Simulation summary

Q: What does DFT (r2SCAN) give for zinc nickel chromium selenide (ZnNiCr₄Se₈) in F-43m (remark: has imaginary modes; may be too low, without LO-TO splitting)?
A: The high-frequency edge of the phonon DOS is 295 cm-1.

Task: estimate the DFT (r2SCAN) result for alpha-zinc phosphide.
Answer: high-frequency edge of the phonon DOS 371 cm-1, highest longitudinal-optic mode frequency at the Brillouin zone centre 364 cm-1, centroid of the phonon DOS 185 cm-1, Debye characteristic temperature from the first moment of the phonon spectrum 354 K, maximum phonon gap 18 cm-1 and ZPVE 34.3 meV/atom
When it is measured, the Debye temperature is 320 K (tetragonal).

Task: estimate the DFT (r2SCAN) result for Sr2ZnSnO5 in Cmc21.
Answer: high-frequency edge of the phonon DOS 611 cm-1 and highest longitudinal-optic mode frequency at the Brillouin zone centre 606 cm-1

Q: What does DFT (r2SCAN) give for Ag₆(PF₆)F₆ in R-3 (remark: may be too low, without LO-TO splitting)?
A: The high-frequency edge of the phonon DOS is 796 cm-1.

Q: What does DFT (r2SCAN) give for lithium magnesium bromide (Li₂MgBr₄) in Cmmm?
A: The high-frequency edge of the phonon DOS is 343 cm-1, the highest longitudinal-optic mode frequency at the Brillouin zone centre is 343 cm-1, the centroid of the phonon DOS is 146 cm-1, the Debye characteristic temperature from the first moment of the phonon spectrum is 281 K, the maximum phonon gap is 0 cm-1 and the ZPVE is 27.2 meV/atom.

Q: What does DFT (r2SCAN) give for barium lanthanum copper sulfide (BaLaCuS₃) in Pnma?
A: The high-frequency edge of the phonon DOS is 297 cm-1, the highest longitudinal-optic mode frequency at the Brillouin zone centre is 294 cm-1, the centroid of the phonon DOS is 160 cm-1, the Debye characteristic temperature from the first moment of the phonon spectrum is 307 K, the maximum phonon gap is 26 cm-1 and the ZPVE is 29.8 meV/atom.

Task: estimate the DFT (r2SCAN) result for BaGe(AsO₄)₂ in C2/m.
Answer: high-frequency edge of the phonon DOS 965 cm-1, highest longitudinal-optic mode frequency at the Brillouin zone centre 965 cm-1, centroid of the phonon DOS 405 cm-1, Debye characteristic temperature from the first moment of the phonon spectrum 777 K, maximum phonon gap 142 cm-1 and ZPVE 75.3 meV/atom

Q: What does DFT (r2SCAN) give for Lu₂GeO₅ in C2/c?
A: The high-frequency edge of the phonon DOS is 866 cm-1, the highest longitudinal-optic mode frequency at the Brillouin zone centre is 862 cm-1, the centroid of the phonon DOS is 353 cm-1, the Debye characteristic temperature from the first moment of the phonon spectrum is 677 K, the maximum phonon gap is 85 cm-1 and the ZPVE is 65.6 meV/atom.

Q: What does r2SCAN+rVV10 give for thallium cadmium bromide (TlCdBr₃) in Pnma?
A: The high-frequency edge of the phonon DOS is 177 cm-1, the highest longitudinal-optic mode frequency at the Brillouin zone centre is 177 cm-1, the centroid of the phonon DOS is 85 cm-1, the Debye characteristic temperature from the first moment of the phonon spectrum is 163 K, the maximum phonon gap is 0 cm-1 and the ZPVE is 15.8 meV/atom.

Q: What does DFT (r2SCAN) give for RbLiTeO₃·2H₂O in P1?
A: The high-frequency edge of the phonon DOS is 3278 cm-1, the highest longitudinal-optic mode frequency at the Brillouin zone centre is 3278 cm-1, the centroid of the phonon DOS is 772 cm-1, the Debye characteristic temperature from the first moment of the phonon spectrum is 1482 K, the maximum phonon gap is 1364 cm-1 and the ZPVE is 143.7 meV/atom.

Task: estimate the DFT (r2SCAN) result for Ba2LaAg5S6 in C2/m.
Answer: high-frequency edge of the phonon DOS 326 cm-1, highest longitudinal-optic mode frequency at the Brillouin zone centre 326 cm-1, centroid of the phonon DOS 137 cm-1, Debye characteristic temperature from the first moment of the phonon spectrum 263 K, maximum phonon gap 15 cm-1 and ZPVE 25.5 meV/atom

Q: What does DFT (r2SCAN) give for hafnium cobalt arsenide (HfCoAs) in Pnma (remark: may be too low, without LO-TO splitting)?
A: The high-frequency edge of the phonon DOS is 286 cm-1.

Q: What does r2SCAN+rVV10 give for Li3LaTe3 in R-3?
A: The high-frequency edge of the phonon DOS is 345 cm-1, the highest longitudinal-optic mode frequency at the Brillouin zone centre is 343 cm-1, the centroid of the phonon DOS is 172 cm-1, the Debye characteristic temperature from the first moment of the phonon spectrum is 330 K, the maximum phonon gap is 78 cm-1 and the ZPVE is 32.0 meV/atom.

Task: estimate the DFT (r2SCAN) result for MgMn2S4 in P2/m.
Answer: high-frequency edge of the phonon DOS 382 cm-1, highest longitudinal-optic mode frequency at the Brillouin zone centre 382 cm-1, centroid of the phonon DOS 220 cm-1, Debye characteristic temperature from the first moment of the phonon spectrum 422 K, maximum phonon gap 0 cm-1 and ZPVE 40.9 meV/atom

Q: What does r2SCAN+rVV10 give for C₅H₁₀N₂O in Cc?
A: The high-frequency edge of the phonon DOS is 3375 cm-1, the highest longitudinal-optic mode frequency at the Brillouin zone centre is 3375 cm-1, the centroid of the phonon DOS is 1243 cm-1, the Debye characteristic temperature from the first moment of the phonon spectrum is 2384 K, the maximum phonon gap is 1069 cm-1 and the ZPVE is 231.2 meV/atom.

Q: What does r2SCAN+U give for scandium vanadium oxide (Sc₂VO₅) in P1?
A: The high-frequency edge of the phonon DOS is 865 cm-1, the centroid of the phonon DOS is 385 cm-1, the Debye characteristic temperature from the first moment of the phonon spectrum is 738 K, the maximum phonon gap is 15 cm-1, the ZPVE is 71.6 meV/atom and the isochoric specific heat capacity (298 K) is 0.672 J/g·K.

Task: estimate the r2SCAN+rVV10 result for MgH₂P₂O₆·4H₂O in P-1.
Answer: high-frequency edge of the phonon DOS 3679 cm-1, highest longitudinal-optic mode frequency at the Brillouin zone centre 3679 cm-1, centroid of the phonon DOS 988 cm-1, Debye characteristic temperature from the first moment of the phonon spectrum 1894 K, maximum phonon gap 1517 cm-1 and ZPVE 183.7 meV/atom

Task: estimate the DFT (r2SCAN) result for mercury cadmium oxide (HgCd₃O₄) in Pmn2₁ (remark: may be too low, without LO-TO splitting).
Answer: high-frequency edge of the phonon DOS 486 cm-1

Task: estimate the r2SCAN+rVV10 result for cesium hexachlorotitanate (Cs₂TiCl₆) in Fm-3m.
Answer: high-frequency edge of the phonon DOS 377 cm-1, highest longitudinal-optic mode frequency at the Brillouin zone centre 376 cm-1, centroid of the phonon DOS 151 cm-1, Debye characteristic temperature from the first moment of the phonon spectrum 290 K, maximum phonon gap 57 cm-1 and ZPVE 28.1 meV/atom

Q: What does DFT (r2SCAN) give for potassium plumbate (K₂PbO₃) in Pnma?
A: The high-frequency edge of the phonon DOS is 618 cm-1, the highest longitudinal-optic mode frequency at the Brillouin zone centre is 618 cm-1, the centroid of the phonon DOS is 232 cm-1, the Debye characteristic temperature from the first moment of the phonon spectrum is 445 K, the maximum phonon gap is 60 cm-1 and the ZPVE is 43.2 meV/atom.

Task: estimate the DFT (r2SCAN) result for gallium aluminum nitride (GaAl₂N₃) in Cc.
Answer: high-frequency edge of the phonon DOS 866 cm-1, highest longitudinal-optic mode frequency at the Brillouin zone centre 866 cm-1, centroid of the phonon DOS 495 cm-1, Debye characteristic temperature from the first moment of the phonon spectrum 950 K, maximum phonon gap 49 cm-1 and ZPVE 92.1 meV/atom

Q: What does DFT (r2SCAN) give for silver manganese selenide (Ag₄MnSe₄) in I-42m (remark: has imaginary modes; may be too low, without LO-TO splitting)?
A: The high-frequency edge of the phonon DOS is 298 cm-1.

Q: What does r2SCAN+rVV10 give for GeTe₂F₁₂ in Pnnm?
A: The high-frequency edge of the phonon DOS is 703 cm-1, the highest longitudinal-optic mode frequency at the Brillouin zone centre is 701 cm-1, the centroid of the phonon DOS is 298 cm-1, the Debye characteristic temperature from the first moment of the phonon spectrum is 572 K, the maximum phonon gap is 56 cm-1 and the ZPVE is 55.5 meV/atom.

Task: estimate the r2SCAN+rVV10 result for barium copper telluride (BaCu₂Te₂) in Pnma.
Answer: high-frequency edge of the phonon DOS 174 cm-1, highest longitudinal-optic mode frequency at the Brillouin zone centre 173 cm-1, centroid of the phonon DOS 103 cm-1, Debye characteristic temperature from the first moment of the phonon spectrum 197 K, maximum phonon gap 0 cm-1 and ZPVE 19.1 meV/atom